Calculated properties

[r2SCAN meta-GGA] MgV2O6 in C2/m, monoclinic, neutral antisite Mg on the vanadium sublattice, 27-atom cell: average outward breathing displacement of the defect's nearest neighbours = -0.017 Å, displacement d_max of the most displaced host atom = 0.991 Å
[DFT (PBEsol)] WMoSe4 in Pmmn, orthorhombic, two-dimensional structure, 1 layer (remark: doubtful: it includes the strain energy of another functional's geometry): ΔH_f = -0.60 eV atom⁻¹
[PBE+D3(BJ)] ZnPS3 in C2/m, monoclinic, two-dimensional structure, 2 layers: cleavage energy = 0.33 J/m²
[rev-vdW-DF2] TiMoN2 in P-3m1, neutral Ti-on-Mo antisite, under +0.5% of biaxial strain in the (0001) plane, 36-atom cell, from the pure elements (remark: doubtful: it includes the strain energy of another functional's geometry): E_form = -1.92 eV
[PBE0@PBE] SiGe5As3P3, two-dimensional structure: conduction band minimum below the vacuum level = 3.31 eV
[SevenNet-l3i5 (machine-learned potential)] TiSi in Cmmm, orthorhombic: ΔH_f = -0.56 eV atom⁻¹ [expt.: TiSi (orthorhombic, Pnma): formation enthalpy = -39.2 kcal/mol]
[r2SCAN meta-GGA] SnSi2GeO8 in P-1, triclinic: conduction-band effective mass = 0.34 m_e
[PBEsol+D3(BJ)] rutile GeO2 in P42/mnm, (100) surface, 4.5 Å film: conduction band minimum below the vacuum level = 6.12 eV
[r2SCANh] SnSi2O6 in C2, monoclinic, N substituting for O (site 2 of 3), 1 in 24: calculated energy gap between occupied and unoccupied states = 2.307 eV, total magnetization of the cell = 1 Bohr magnetons, maximum local spin moment = 0.592 Bohr magnetons
[PET-OMAD-S (machine-learned potential)] Li4Al3GaC4 in P-43m: cell volume per atom = 9.9 Å³ per atom
[LAK] Ru2Sb2TeS in P21, (100) surface, 11.9 Å film: IP = 4.72 eV
[DFT (PBEsol)] MnS2 in Fd-3m, cubic, (001) slab, 9.3 Å film: surface energy σ = 0.60 J/m²
[DFT-LDA] Ni2Ge in P63/mmc: DOS within ~0.2 eV of E_F = 0.599 states/eV per atom
[r2SCAN meta-GGA] NaTl, (110)-cut slab, about 8 Å thick: WF = 3.13 eV
[DFT (PBE)] PtNiCuAl2 in P3m1, trigonal, (11-20) slab, 4.1 Å film: calculated band gap = 0.00 eV
[EAM (force field)] TaW in Cmme, orthorhombic, (110) slab, 5.2 Å film: surface energy σ = 2.62 J/m²
[DFT (PBEsol)] AuCd3 in Pm-3m, cubic, (111) slab, 9.8 Å film (remark: doubtful): DOS within ~0.2 eV of E_F = 0.322 states/eV per atom
[r2SCAN+D4] InGa2AsSb2 in P3m1: DOS within ~0.2 eV of E_F = 0.060 states/eV per atom
[MEAM (force field)] PtCu2 in P-3m1, trigonal, (11-20) slab, 6.7 Å film: surface energy σ = 1.73 J/m²
[PET-OMat-S+D3(BJ) (machine-learned potential)] Ge5SiP6 in Cm: min. optical phonon freq. at Γ (imag. as negative) = 75.22 cm⁻¹
[DFT (PBEsol)] L12 Ag3Au: bulk modulus B = 133 GPa
[DFT (PBE)] B2 TiRu in Pm-3m: DOS within ~0.2 eV of E_F = 0.258 states/eV per atom, mean magnitude of the group velocity on the Fermi surface = 7.031 10⁵ m/s
[MACE-MPA-0 (machine-learned potential)] InAl2Sb3 in P3m1, trigonal, neutral missing Sb atom (next to 4 Al), 24-atom cell, from the pure elements: E_form = 3.18 eV
[rSCAN] YScB4 in Pmmm, orthorhombic: DOS within ~0.4 eV of E_F = 0.286 states/eV per atom
[MEAM (force field)] CoCu4 in C2/m, monoclinic, (100) slab, 11.0 Å film: surface energy σ = 1.44 J/m²
[rVV10] SnBiSbSe4 in R3m, rhombohedral, two-dimensional structure, 2 layers: calculated minimum direct band gap = 0.334 eV
[PET-OMat-S (machine-learned potential)] HfTiN2 in P4/mmm, tetragonal: cell volume per atom = 10.8 Å³ per atom
[HSEsol] Hf2ZrTiN4Br4 in Fmm2, orthorhombic, two-dimensional structure, 1 layer: calculated minimum direct band gap = 2.524 eV
[DFT (PBE)] Ge4STe3 in Cm, monoclinic, neutral H interstitial defect, 32-atom cell: calculated energy gap between occupied and unoccupied states = 0.000 eV
[DFT (PBE)] InScNBi in P3m1, (11-20) surface, 5.3 Å film (remark: doubtful: the cells may differ in a second way, such as a distortion that only some of them made, so their differences needn't come from the stated change): nearest-neighbor distance averaged over all atoms = 2.354 Å, slab thickness between the outermost nuclei = 5.916 Å, separation of the closest pair of atoms = 2.014 Å
[r2SCAN meta-GGA] Cd2HgSeTe2 in P3m1, trigonal (remark: doubtful: the gap is so narrow that the bands may be crossed or inverted): calculated minimum direct band gap = 0.035 eV
[DFT (PBEsol)] Hf3N4 in Fd-3m, cubic: a-axis length = 8.984 Å, calculated density = 10.84 g/cm^3, nearest-neighbor distance averaged over all atoms = 2.099 Å, mean separation ⟨d⟩ between hafnium and its 4 closest neighbors = 2.141 Å [expt.: Hf3N4 (cubic (c-Hf3N4), I-43d): density = 13.06 g/cm³]